Formula  Symmetry  Case  Method  Calculated band gap [eV]
HfSSe  C2/m  2D form, 2 ML  rev-vdW-DF2  0.69
Mg4Ag5Cd  P4/mmm  (110) surface, 4.8 Å film  PBE  0.00
rhombohedral KNbO3  R3m  -  PBE0@PBE  4.96
Li2HCl(11-20) surface  R-3m  15.0 Å thick  PW91  3.73